At the r²SCAN+rVV10 level, SrAl₅ (101̄2) (P6/mmm, #191) shows a work function of 3.70 eV.

At the r²SCAN+rVV10 level, AgIn3As2S2 (P-4m2) shows a calculated band gap of 0.18 eV.

According to r²SCAN, the (111) surface of Y6In2N (Fm-3m) has a surface formation energy of 0.98 J/m^2.

According to r²SCAN, Zr3ZnC (Cmcm) has a degree of elongation of the equilibrium particle shape of 1.08, a flatness of the crystal's equilibrium form of 1.201, a percentage of total facet area from the dominant form in the equilibrium morphology of 26 %, a weighted surface energy γ̄ (Wulff shape) of 1.89 J/m^2, a formation energy ΔE_f for a 5 nm crystallite of -0.327 eV atom⁻¹ and a sphericity of the equilibrium crystal shape of 0.94.

According to r²SCAN+rVV10, Cs₂CaF₄ (I4/mmm, #139) has a magnetic moment of 0.00 Bohr magnetons per atom.

At the r²SCAN level, Hf₃Co₈Ga (R3m, #160) shows a maximum local moment m_max of 1.48 μB, a magnetization of 0.68 T, an abs(P(E_F)) of 57 % and an E(lowest non-FM order) − E(FM) of 45 meV per magnetic atom.

According to r²SCAN, Lu₅Si₃C (101̄2) (P6₃/mcm, #193) has a surface formation energy of 1.30 J/m^2.

According to r²SCAN, PdSeO₄ (C2/c, #15) has an electron density-of-states effective mass of 6.83 m_0, a hole density-of-states effective mass of 6.65 m_0, a closest approach in energy of the next band to the lowest conduction band in the vicinity of the CBM of 0.00 eV, a m*_e along the lightest axis of 2.15 m_0, a heaviest principal electron mass of 5.51 m_0 and an energy separation between the CBM and the opposite-spin conduction band edge of 0.00 eV.